{"formula": "methyl-terminated amorphous SiO2 with residual OH (2.8 Si-CH3 and 1.4 OH per nm²), a model of SiOCH", "case": "reaction C-H* + RuO4 → C-(RuO4·H)*, 1.45 nm² cell", "xc": "r2SCAN+rVV10", "remark": "one patch of a glass that a learned potential made; the slab may have a lower form", "Bader charge of the reacting C atom at the transition state [e]": -0.83, "Bader charge of the reacting H atom at the transition state [e]": 0.44}
{"formula": "H in place of one Si atom 6.1 Å below the Si-terminated CoSi2(111) surface", "case": "H sits at the side of the vacancy, whose formation is included", "xc": "RPBE on rescaled rev-vdW-DF2 geometries", "remark": "the same calculation in rev-vdW-DF2 missed its lab check on pure metals; the thin clean slab is slightly more stable with its upper planes slid", "substitution energy (H taken from gaseous ½ H2, Si returned to solid Si) [eV]": 2.10}
{"formula": "bare, unpassivated (110) NiAl", "case": "N atom (bonded to 2 C and Hf, and to Al of the surface) of intact adsorbed HfCp(NMe2)3, coverage 1.08 per nm²", "xc": "r2SCAN on r2SCAN+rVV10 geometries", "ground-state partial charge on N from Bader analysis [e]": -1.41}
{"formula": "rhombohedral ZnInGaO4 (indium gallium zinc oxide)", "sg": "R3m, No. 160", "case": "silver replacing zinc", "xc": "DD-RSH-CAM", "remark": "this method missed its lab check on levels", "zero-phonon line energy E_ZPL for capture of an electron by the defect with charge +1 [eV]": 2.76, "lattice relaxation energy for electron capture by the +1 charge state [eV]": 0.90, "average vibrational quantum for electron capture by a centre of charge +1 [meV]": 52, "lower bound on the electron–phonon coupling strength (Huang–Rhys S) for electron capture at defect charge +1": 17.2, "classical barrier for electron capture by multiphonon emission at a center of charge +1 [eV]": 0.97, "vertical emission energy for radiative electron capture by the +1 state [eV]": 1.86}
{"formula": "monoclinic (P21/c) Hf0.5Zr0.5O2 with Cd on 9.38% of the cation sites and compensating vacancies on 4.69% of the O sites", "case": "stress-free, one quasi-random Zr15Hf14Cd3O61 cell", "xc": "r2SCAN+rVV10", "mean static dielectric constant at fixed strain": 18.7, "minimum principal value of the static relative permittivity tensor at fixed strain": 16.4, "intermediate principal component of the static permittivity tensor (clamped)": 19.2, "largest principal static relative permittivity ε^S": 20.4}
{"formula": "wurtzite-type Al0.67Sc0.33N doped with calcium on 8.33% of the cation sites and oxygen on 8.33% of the anion sites", "case": "stress-free, one quasi-random Al28Sc16Ca4N44O4 cell, single domain", "xc": "DFT (r2SCAN)", "remark": "the same calculation in r2SCAN+rVV10 missed its lab check", "piezoelectric charge constant d33 [pm/V]": 22.3, "piezoelectric charge constant d31 [pm/V]": -8.5, "piezoelectric charge constant d15 [pm/V]": -3.4, "substrate-clamped piezoelectric response d33,f along c [pm/V]": 11.58}
{"formula": "O vacancy capturing one H in amorphous In-Zn-O (In:Zn = 1:1)", "xc": "hybrid DFT (HSE06)", "remark": "a learned potential made the glass; not checked against measurements; leaves out levels buried in the valence band; some of its traps are shallow in r2SCAN, and may ionise in a larger cell", "σ_sites of the occupied KS defect level, charge -1 [eV]": 0.23}
{"formula": "the reaction HCOOH* → HCO* + OH* on Ru(0001) precovered with 1.9 (Cp) per nm²", "case": "1.59 nm² cell", "xc": "harmonic transition-state theory on r2SCAN+rVV10//rev-vdW-DF2", "remark": "the same calculation in rev-vdW-DF2 missed its lab check on clean surfaces' barriers; may be too fast, as any rise to the separated fragments isn't counted; a reactant or product has no intact minimum", "log10 kf(200 °C) in s⁻¹": 12.7, "log10 kf(300 °C) in s⁻¹": 12.6, "log10 kf(400 °C) in s⁻¹": 12.6}
{"formula": "gas-phase fragmentation of the IrH(CO)3⁻ anion to Ir(CO)3⁻ and atomic hydrogen", "xc": "ωB97M-V//ωB97X-D3(BJ)", "remark": "not checked against measurements", "ΔE_diss(0 K) [eV]": 2.29}
{"formula": "GaN (gallium nitride)", "case": "pair made of the gallium vacancy and interstitial hydrogen, net spin 1 μB at charge -1 and 0 μB at charge -2", "xc": "hybrid DFT (HSE06)", "remark": "such values missed their lab check", "luminescence band width at 0 K for capture of an electron by the defect with charge -1 [eV]": 0.43, "photoluminescence linewidth at 0 K for recombination of a valence-band hole with the defect in charge state -2 [eV]": 0.34}
{"formula": "non-crystalline Na2Si2O5", "case": "reaction Si-O + H2O → Si-OH + H-O of one molecule with one Si-O bond, at one 1.57 Å bond picked for a low transition state, with the attacked Si bonded to 4 O, and the leaving O to 1 Si and 3 Na at angles of 119°, 119° and 120° to the bond", "xc": "r2SCAN+rVV10", "remark": "not checked against measurements; a learned potential made the glass; other bonds change too; the search is unsure in glasses with a metal", "ΔE(free molecule + empty glass → pre-reaction complex) [eV]": -1.17}
{"formula": "HfCl4 adsorption on NH2- and H-covered Si(100)-2×1, one NH2 and one H per dimer, all NH2 on the same side of the row", "case": "coverage 0.85 per nm², intact", "xc": "RPA@PBEsol//r2SCAN+rVV10", "remark": "not checked against measurements", "adsorption energy, defined as E(adsorbate/surface) − E(surface) − E(free adsorbate) [eV]": -1.78}
{"formula": "[In(C6H12NO4)(H2O)3]2+ cation in aqueous media", "case": "capped octahedral, singlet, ligand bound by 2 alcohol OH, 1 amine N and 1 carboxyl O, protonated at coordinated alcohol O ×2; ligand, in any protonation state: bicinate", "xc": "B3LYP-D4/C-PCM with 12 explicit outer waters", "⟨r(In–O_carboxyl)⟩ [Å]": 2.208, "mean bond length from In to the ligand's alcohol OH [Å]": 2.291, "⟨r(In–N_amine)⟩ [Å]": 2.406, "average In–O distance to the coordinated water molecules [Å]": 2.252, "no. of H-bonds donated to outer H₂O": 8, "hydrogen-bond number NHB (donor: outer waters, acceptor: solute)": 3}
{"formula": "gas-phase reaction SiCl2(CH3)2 → SiCl(CH2)(CH3) + HCl", "xc": "rev-vdW-DF2//PBE0-D3(BJ)", "remark": "the same calculation in ωB97M-V missed its lab check on main-group barriers; the saddle lies below the separated products", "activation enthalpy ΔH‡ at 298 K, one step [kJ/mol]": 288.0}
{"formula": "AlN (aluminum nitride)", "case": "interstitial chlorine, charge +1, no free-carrier scattering, 1e20 defects/cm³", "xc": "PBEsol (partly with r2SCAN force constants) + T-matrix and Boltzmann transport", "remark": "the same calculation in r2SCAN missed its lab check on dopants that give free carriers; the defect's scattering is probably a little low", "average phonon-defect scattering rate at 2 THz due to force-constant changes only [ns⁻¹]": 0.75, "average phonon-defect scattering rate at 3 THz due to force-constant changes only [ns⁻¹]": 5.2, "average phonon-defect scattering rate at 4 THz due to force-constant changes only [ns⁻¹]": 23, "average phonon-defect scattering rate at 6 THz due to force-constant changes only [ns⁻¹]": 110, "average phonon-defect scattering rate at 8 THz due to force-constant changes only [ns⁻¹]": 140, "average phonon-defect scattering rate at 12 THz due to force-constant changes only [ns⁻¹]": 160}
{"formula": "unsupported 10-cation-layer slab model of the rutile (P42/mnm) SnO2 (100) surface", "case": "bare", "xc": "r2SCAN+rVV10", "remark": "not checked against measurements", "average Bader charge per cation in cation layer 1 from each surface, both sides averaged [e]": 2.45, "average Bader charge per cation in cation layer 2 from each surface, both sides averaged [e]": 2.59, "average Bader charge per cation in cation layer 3 from each surface, both sides averaged [e]": 2.60, "average Bader charge per cation in cation layer 4 from each surface, both sides averaged [e]": 2.60, "average Bader charge per cation in cation layer 5 from each surface, both sides averaged [e]": 2.60}
{"formula": "gaseous NiHBr", "case": "name: bromohydridonickel", "xc": "binary-encounter-Bethe (BEB) theory on Hartree-Fock orbitals with an ωB97M-V threshold", "remark": "not checked against measurements; Hartree-Fock's electronic state may differ from DFT's", "total electron-impact ionization cross section at 100 eV [Å²]": 7.35, "total electron-impact ionization cross section at 200 eV [Å²]": 5.82, "total electron-impact ionization cross section at 500 eV [Å²]": 3.54, "total electron-impact ionization cross section at 1000 eV [Å²]": 2.21}
{"formula": "SiICH3 on the Si-terminated (10-12) surface of TaSi2", "xc": "rev-vdW-DF2", "remark": "some starts fell apart, so it may be short-lived", "length of the Si–I bond in the adsorbed state [Å]": 2.61}
{"formula": "Sn in place of one Mo atom 3.0 Å below the Mo(100) surface", "xc": "rev-vdW-DF2", "remark": "this method missed its lab check on pure metals", "impurity formation energy E_form for Sn in place of Mo, relative to the elemental solids α-Sn and Mo [eV]": 0.60, "segregation energy relative to the equivalent site 4.6 Å below the surface (negative if this site is favored) [eV]": -0.46}
{"formula": "dissociative electron ionisation of an isolated W(CO)(NO) molecule into W(NO)⁺, neutral CO and 2 outgoing electrons", "xc": "B2GP-PLYP-D3(BJ)//ωB97X-D3(BJ)", "remark": "not checked against measurements; spin-contaminated; a ground state's spin is unsure", "minimum energy thermochemically required for the reaction at 0 K [eV]": 9.93}
{"formula": "ordinary oxygen site in the vicinity of the interface of amorphous HfO2 on amorphous InGaZnO4", "case": "6.4 Å into the amorphous InGaZnO4 from interface 1, total charge +1, reaction: O-H → H on another O, sought towards the channel's middle", "xc": "DFT (r2SCAN)", "remark": "one path at one site in one model; the start is hardly a minimum; not checked against measurements", "forward energy barrier [eV]": 0.02, "energy change of the reaction (products minus reactants) [eV]": -0.32}
{"formula": "corundum (alumina)", "case": "phosphorus replacing oxygen, neutral, 1 unpaired electron, 1e20 defects/cm³, averaged over directions", "xc": "HSE06 (partly with r2SCAN force constants) + T-matrix and Boltzmann transport", "remark": "the same calculation in r2SCAN missed its lab check; leaves out scattering by the defect's spin or reorientation", "relative decrease in lattice thermal conductivity κL at 300 K [%]": 25, "increase in thermal resistivity at 300 K [m K/kW]": 8.7}
{"formula": "beta-silicon nitride", "case": "pair made of carbon replacing silicon and oxygen replacing nitrogen, in its lowest form at each charge", "xc": "hybrid DFT (HSE06)", "remark": "not checked against measurements", "relaxation volume ΔV_rel of the +1 charge state, Fermi energy at the valence band edge [Å³]": -6.1, "relaxation volume (charge state +1, electron reservoir at the CBM) [Å³]": -3.9, "biaxial strain coefficient of the formation energy ((001) plane, tensile strain positive) in charge state +1, Fermi energy at the valence-band maximum [meV/%]": 14, "dE_f/dε for uniaxial stress ∥ [100] (ε > 0 in tension, q = +1, EF = E_VBM, min. over orientations) [meV/%]": -57, "maximum strain derivative of the defect formation energy over orientations, uniaxial tension along [100], charge state +1, Fermi level at the VBM [meV/%]": 110}
{"formula": "amorphous HfO2 with 6.7 OH per 100 Å² of surface", "case": "reaction O-H* + Hf(NMe2)4 → O-Hf(NMe2)3* + HNMe2 (Hf(NMe2)4 = tetrakis(dimethylamido)hafnium) at a full inhibitor layer of (diethylamino)trimethylsilane (bound by SiMe3(NEt2) + H* → SiC3H9* + C4H11N; 2.5 per nm²), less one molecule per cell,, 1.19 nm² cell", "xc": "ωB97M-V//r2SCAN+rVV10", "remark": "not checked against measurements; from a constrained structure, not a true saddle; one patch of a glass that a learned potential made; the top may be a constrained point on the way into the layer", "apparent activation energy relative to the separated reactants [eV]": -1.00, "change in transition-state energy due to the inhibitor (inhibited − uninhibited, most favorable site on each) [eV]": 1.13}